Formula  Space group  Case  Method  Absolute Seebeck coefficient S(T = 900 K) at doping level N = 1e+18 cm⁻³ [μV K⁻¹]  Absolute Seebeck coefficient S(T = 900 K) at doping level N = 1e+19 cm⁻³ [μV K⁻¹]  Absolute Seebeck coefficient S(T = 900 K) at doping level N = 1e+20 cm⁻³ [μV K⁻¹]  Absolute Seebeck coefficient S(T = 900 K) at doping level N = 1e+21 cm⁻³ [μV K⁻¹]
Ca2RhTaO6  P21/c  electrons  HSE06 + SOC  -745  -547  -349  -158
chalcopyrite BeSiAs₂  -  holes in the valence band  HSE06 + SOC  631  434  247  103